| Compound | Space group | Case | Method | Vacuum work function [eV] |
|---|---|---|---|---|
| SrRuIrGa2 | I-4m2 | (100) surface, 6.4 Å film | PBEsol | 3.95 |
| Mg7In2Ga2 | C2/m | (100) surface, 6.8 Å film | HSE06 | 3.82 |